Computed values

chlorinated α-Al2O3(0001) (5.1 terminal Cl/nm², 5.1 bridging OH/nm²), surface Al atom (bonded to 3 O and 2 Cl; 1.9 Å below the adsorbate-free surface's top heavy atom) beside the adsorbed product of the step O-H* + Zr(NMe2)4 → O-Zr(NMe2)3* + HNMe2, surface coverage 0.73 nm⁻² | r²SCAN ΔSCF on r²SCAN+rVV10 geometries (remark: its lab check passed, but had no case like this; the product may have lower forms) | Al 2p3/2 relative binding energy (substrate line set to zero) 0.06 eV | Al 2p3/2 XPS shift due to initial-state effects, measured from the substrate's own peak 0.06 eV | final-state contribution to the Al 2p3/2 core-level shift relative to the substrate peak 0.00 eV